First-principles data

formula & space group & case & method & remark & result \\
\hline
anatase TiO2 & I41/amd & Y on Ti's site, net spin 2 μB at charge +1 and 1 μB at charge 0 & HSE06 & the same atoms are lower as another defect; the host also self-traps holes; such energies were too low in their lab check & vertical absorption energy for exciting a valence band electron to the defect at charge +1 2.44 eV \\
Sc-doped polar orthorhombic HfO$_2$ (Pca2₁) with Sc on 6.25% of cation sites and charge-compensating vacancies on 1.56% of O sites & - & (001)-oriented film at 0% epitaxial strain, biaxial, one Hf$_{30}$Sc$_2$O$_{63}$ special quasirandom structure, uniform switching through the t-phase & r²SCAN+rVV10 & - & mean anion displacement relative to the cations 0.543 Å; effective anion charge averaged over the switching path -1.95 e \\
MoCl$_4$ on Si-terminated tetragonal MoSi$_2$(112) with 4.0 N(CH$_3$)$_2$ nm⁻² preadsorbed & - & slab area 1.24 × 10⁻¹⁴ cm² per cell & rev-vdW-DF2 & this method missed its lab check on clean surfaces; the surface itself rearranges; a bond is so stretched that an adsorbate may be little more than its pieces; the layer rearranges into a higher form than its reference, and a lower one may exist; an adsorbed state may be short-lived & chemisorption or physisorption energy (negative if bound) -0.60 eV \\
bare tetragonal SrTiO3(001), TiO2-ended & - & ordered monolayer of the phosphonic acid C12H27O3P (R-PO(OH)2 → RPO3H* + H*, R = dodecyl, H* on a surface anion), packing density 3.3 molecules/nm², 1 per supercell & rev-vdW-DF2 & this kind of calculation missed its lab check; such changes were mostly too negative & work function change upon coating (vacuum level shift, no band bending) -0.90 eV \\